AgHg2GaS4 in I-42m, +1% biaxial strain in the (001) plane; DFT-HSE06; lowest optical phonon at the zone centre (negative if imaginary) 29.62 cm⁻¹
Sc3VP4 in P3m1; DFT-PBEsol; lowest optical phonon at the zone centre (negative if imaginary) 124.4 cm⁻¹
Sc6O in P-31m, -1.5% uniaxial strain along [0001]; DFT-r2SCAN; lowest optical phonon at the zone centre (negative if imaginary) 154.7 cm⁻¹
B3PAsSb in P3m1; N12; lowest optical phonon at the zone centre (negative if imaginary) 104.8 cm⁻¹; mean electronic relative permittivity 10.26; long-wavelength refractive index (mean over directions) 3.203
Cs2CaCl2I2 in I4/mmm, +1.5% uniaxial strain along [100]; DFT-PBEsol; lowest optical phonon at the zone centre (negative if imaginary) 28.68 cm⁻¹; mean electronic relative permittivity 3.100; long-wavelength refractive index (mean over directions) 1.761
Ba2CaScSb2 in P-4m2; PET-MAD-S 1.6 (machine-learned potential); lowest optical phonon at the zone centre (negative if imaginary) 59.68 cm⁻¹
La2RuRhGe2 in P-4m2; PET-OMat-S (machine-learned potential); lowest optical phonon at the zone centre (negative if imaginary) 91.07 cm⁻¹
NbAlCo4 in F-43m; DFT-r2SCAN (remark: doubtful); lowest optical phonon at the zone centre (negative if imaginary) 93.30 cm⁻¹
Ba2CuAgCd2S5 in Cm; DFT-r2SCAN; lowest optical phonon at the zone centre (negative if imaginary) 44.74 cm⁻¹
stannite-type Cu2ZnGeSe4, -3.6% uniaxial strain along [100]; DFT-r2SCAN; lowest optical phonon at the zone centre (negative if imaginary) 61.80 cm⁻¹
MgRhPtAu in Pmmm; PET-MAD-S 1.6 (machine-learned potential); lowest optical phonon at the zone centre (negative if imaginary) 97.66 cm⁻¹
SrSnS2 in R-3m; DFT-r2SCAN; lowest optical phonon at the zone centre (negative if imaginary) 27.62 cm⁻¹